Zr2HfPbSi2O12 (C2) by DFT (PBEsol) (remark: doubtful: the cell and its end members may not have kept one structure) -> mixing energy relative to ZrHfSiO$_6$ and ZrPbSiO$_6$ in the P2 structure -0.239 meV per atom